DFT results

DFT (r2SCAN) gives rhombohedral V7Ta6 (space group R-3m) a formation energy per atom of -0.09 eV atom⁻¹.

PET-MAD-S 1.6 (machine-learned potential) predicts that hexagonal AlZn3Ca2 (space group P6_3/mmc) has a formation energy per atom of -0.35 eV atom⁻¹.

r2SCAN+SOC predicts that a neutral Mo-on-Ge antisite (Mo_Ge) (next to 4 Ge, 3 Mo and 1 Ta) in monoclinic Mo3TaGe7Si (space group Pm) (24-atom supercell, referenced to the pure elements) (remark: doubtful: it includes the strain energy of another functional's geometry) has a formation enthalpy of 2.07 eV.

DFT (r2SCAN) predicts that tetragonal Ni12Pt3Fe (space group I4/mmm) has an electronic density of states near the Fermi level (within about 0.4 eV) of 0.952 states/eV per atom, a spin polarization around the Fermi energy of -67.68 % and a max. atomic spin moment ms of 3.262 Bohr magnetons.

SCAN gives trigonal Al8RhTi15C8 (space group P3m1) an electronic density of states near the Fermi level (within about 0.4 eV) of 0.449 states/eV per atom.

DFT (r2SCAN) predicts that monoclinic Fe2Sr2LiN3 (space group C2/c) has a max. atomic spin moment ms of 2.555 Bohr magnetons.

DFT-PBEsol gives a neutral H interstitial in Sc6ZnBi2 (space group P-62m) (27-atom cell) an electronic density of states near the Fermi level (within about 0.4 eV) of 1.236 states/eV per atom.

r2SCAN+D3(BJ) gives In substituting for Ge (In_Ge) (next to 6 Se) in triclinic Sn2Ge2SSe7 (space group P1) (site fraction 1/4) a substitution energy of -0.55 eV.

r2SCAN+D3(BJ)+SOC gives a neutral Pt interstitial in La2Ir3PtSn4 (space group P-4m2) (30-atom cell, from the pure elements) (remark: doubtful: it includes the strain energy of another functional's geometry) a formation enthalpy of 0.41 eV.

LAK predicts that monoclinic AuCa2AsO6 (space group C2/m) has a theoretical electronic band gap of 2.47 eV.

hybrid DFT (HSE06) predicts that a (10-10)-oriented film of HfNbCSn (t ≈ 8 Å, outermost Sn atoms replaced with Ge) has a work function of 3.86 eV.

DFT (r2SCAN) predicts that hexagonal Pd4LaCaGe2 (space group P-6m2) has an a of 4.369 Å, a c of 9.737 Å, a theoretical density of 7.738 g/cm³, a mean distance to the closest neighbouring atom of 2.701 Å and a minimum nearest-neighbour distance of 2.591 Å.

DFT (r2SCAN) predicts that In substituting for Mn (In_Mn) (site 2 of 3) in rhombohedral MnCsCl3 (space group R3m) (site fraction 1/6) has a total spin moment per cell of 5.999 Bohr magnetons and a max. atomic spin moment ms of 4.509 Bohr magnetons.

LDA (VWN) gives a 2D sheet of trigonal P (space group P-3m1) (thickness of 3 layers) a theoretical electronic band gap of 0.56 eV. As measured, P (phosphorene (black phosphorus)) has an optical gap of 1.75 eV (263 K, exciton PL peak, monolayer, photoluminescence peak).

DFT-PBEsol predicts that monoclinic Ga2Zn3Ag3 (space group C2/m) has a lowest zone-center optical phonon frequency (negative if imaginary) of 29.03 cm-1.

r2SCAN+D3(BJ)-ATM gives a neutral Zn vacancy defect (Vac_Zn) in orthorhombic Zn2CdMgO4 (space group Pmm2) (32 atoms/cell) a total spin moment per cell of 2 Bohr magnetons and a max. atomic spin moment ms of 0.285 Bohr magnetons.

rev-vdW-DF2 gives As substituting for Si (site 2 of 3) in La2Pt3NiSi4 (space group C222) (1 in 12) (remark: doubtful: it includes the strain energy of another functional's geometry) a substitution energy of 0.63 eV.

DFT-PBEsol predicts that tetragonal Hf4CN (space group I4_1md) has an electronic density of states near the Fermi level (within about 0.4 eV) of 0.488 states/eV per atom.

DFT-PBEsol gives orthorhombic Ti3Zr2C4N (space group Immm) a theoretical electronic band gap of 0.00 eV.

r2SCAN+SOC gives tetragonal La5Mg4Ca (space group P4/mmm) an electronic density of states near the Fermi level (within about 0.2 eV) of 1.050 states/eV per atom.

hybrid DFT (HSE06) gives monoclinic Sn4Pb4ZnMgTe10 (space group Pm) (remark: doubtful: it includes the strain energy of another functional's geometry) a formation energy referenced to the R3m phases of MgPb2Sn2Te5 and ZnPb2Sn2Te5 of 21.16 meV/atom.

vdW-DF2 predicts that a (110)-oriented film of In5Ag (t ≈ 9 Å, outermost In atoms replaced with Cd) (remark: doubtful) has an electronic density of states near the Fermi level (within about 0.2 eV) of 0.360 states/eV per atom.

DFT-PBEsol predicts that a neutral O interstitial in Ba3Rh2BiO9 (space group P-3m1) (30-atom cell) (remark: doubtful: the moment doesn't fit the electron count, so bands are partly filled on this k-mesh) has a total spin moment per cell of 4.403 Bohr magnetons and a max. atomic spin moment ms of 0.757 Bohr magnetons.

r2SCAN+SOC gives a (11-20)-oriented surface of rhombohedral CuAg3 (space group R-3m) (12.7 Å thick film) an electronic density of states near the Fermi level (within about 0.2 eV) of 0.298 states/eV per atom.